Q: What does r²SCAN+rVV10 give for C22H18CuN2O18Yb2 (P-1)?
A: The shortest H–O distance is 0.98 Å, the shortest H–C distance is 1.08 Å, the shortest C–O distance is 1.24 Å, the shortest N–C distance is 1.33 Å, the distance between nearest carbon atoms is 1.38 Å and the shortest N–Cu distance is 1.94 Å.

Task: estimate the r2SCAN meta-GGA result for ZrV6P4 (P-6m2).
Answer: calculated VBM–CBM gap 0.00 eV

Task: estimate the r²SCAN shifted to the HSE06 gap with spin–orbit coupling result for Bi$_{3}$AlTe$_{6}$ (bismuth aluminum telluride) (Cmc2$_{1}$, orthorhombic).
Answer: static refractive index n(0) 5.23, optical permittivity ε$_{opt}$ 27.4, index of refraction at 589 nm 3.43, long-wavelength birefringence 0.905, double refraction for 589 nm light 0.170 and direct absorption edge (α = 1 μm⁻¹) 0.59 eV

Q: What does r²SCAN+rVV10 give for GeAs$_{4}$Se$_{8}$ (F-43m, cubic)?
A: The conduction-band effective mass is 0.21 m_0.

Task: estimate the HSE06 hybrid DFT result for NaLiCa$_{2}$F$_{6}$ (sodium lithium calcium fluoride) (R3, rhombohedral).
Answer: calculated VBM–CBM gap 9.19 eV

Q: What does r²SCAN shifted to the HSE06 gap give for InGeF$_{7}$ (P2$_{1}$, monoclinic)?
A: The principal refractive index at 589 nm (5° from a) is 1.49, the refractive index n$_{b}$ at 589 nm is 1.50 and the n (λ = 589 nm, E nearly ⊥ ab) is 1.50.

Task: estimate the r2SCAN meta-GGA result for NaFeN (sodium iron nitride) (P2$_{1}$/c, monoclinic).
Answer: ΔE$_{f}$ -0.22 eV atom⁻¹

Q: What does r2SCAN meta-GGA give for CoZnAs (cobalt zinc arsenide) (P4/nmm, tetragonal)?
A: The largest spin magnetic moment in an atom-centered sphere is 0.90 μB.

Task: estimate the r²SCAN+U result for Sc$_{3}$VO$_{6}$ (scandium vanadium oxide) (R-3, rhombohedral).
Answer: Bader volume averaged over Sc sites 8.6 Å^3, Bader volume averaged over V sites 7.8 Å^3 and Bader volume averaged over O sites 13.5 Å^3

Task: estimate the r²SCAN with spin–orbit coupling result for the Zr-Co-Pb compound Zr$_{5}$CoPb$_{3}$ (P6$_{3}$/mcm, hexagonal).
Answer: orbital magnetic moment of cobalt with spins along c 0.078 μB and Co orbital moment for magnetization along the a axis 0.065 μB

Task: estimate the r2SCAN meta-GGA result for HoAgSe$_{2}$ (holmium silver selenide) (P2$_{1}$2$_{1}$2$_{1}$, orthorhombic).
Answer: electron effective mass along a 0.42 m_0, electron m* (∥ b) 1.5 m_0 and electron effective mass along c 2.6 m_0

Task: estimate the r²SCAN+U result for K$_{3}$LiNiO$_{4}$ (potassium lithium nickel oxide) (C2/c, monoclinic).
Answer: shortest Ni–O distance 1.80 Å, shortest Li–O distance 1.88 Å and shortest K–O distance 2.65 Å